| crystal | symmetry | theory | volume [Å³ per atom] |
|---|---|---|---|
| K2MnP | P4/nmm | DFT (r2SCAN) | 38.4 |